Task: estimate the r2SCAN result for BaCu2LaSb2 (space group P-3m1, No. 164).
Answer: total magnetic moment per atom 0.00 μ_B/atom

Task: estimate the r2SCAN result for Ge4Mg4Tl3 (space group C2/m, No. 12).
Answer: total magnetic moment per atom 0.00 μ_B/atom

Task: estimate the r²SCAN+U result for Al2NiO6Sr (space group P-31m, No. 162).
Answer: total magnetic moment per atom 0.00 μ_B/atom

Task: estimate the r²SCAN+D4 result for BrIN2Ti2 (space group Pmm2, No. 25).
Answer: total magnetic moment per atom 0.00 μ_B/atom

Q: What does r²SCAN+rVV10 give for BrClF2Pb2 (space group P4/nmm, No. 129)?
A: The total magnetic moment per atom is 0.00 μ_B/atom.

Q: What does HSE06 give for FHfN (space group Pbcm, No. 57)?
A: The total magnetic moment per atom is 0.00 μ_B/atom.

Task: estimate the r2SCAN result for AlC2Hf2NV2 (space group P6_3/mmc, No. 194).
Answer: total magnetic moment per atom 0.00 μ_B/atom

Task: estimate the HSE06+D3 result for InPS4 (space group I-4, No. 82).
Answer: total magnetic moment per atom 0.00 μ_B/atom

Q: What does r²SCAN+rVV10 give for Na2BeTe2 (space group Ibam)?
A: The total magnetic moment per atom is 0.00 μ_B/atom.

Task: estimate the HSE06 result for alpha-F2Pb (space group Pnma, No. 62).
Answer: total magnetic moment per atom 0.00 μ_B/atom

Task: estimate the r2SCAN result for InZr3 (space group I4/mmm, No. 139).
Answer: total magnetic moment per atom 0.00 μ_B/atom

Q: What does r2SCAN give for AuCd3 (space group P6_3cm, No. 185)?
A: The total magnetic moment per atom is 0.00 μ_B/atom.

Task: estimate the r2SCAN result for O6Pb2SbTm (space group C2/c, No. 15) (remark: 4f moments left out).
Answer: total magnetic moment per atom 0.00 μ_B/atom

Q: What does r2SCAN give for Al2C3PaY (space group Pmn2_1, No. 31)?
A: The total magnetic moment per atom is 0.00 μ_B/atom.

Task: estimate the r²SCAN+rVV10 result for Li3Se4TiTl (space group P-43m, No. 215).
Answer: total magnetic moment per atom 0.00 μ_B/atom

Q: What does r2SCAN give for Ca3Hg4Po (space group R3m, No. 160)?
A: The total magnetic moment per atom is 0.00 μ_B/atom.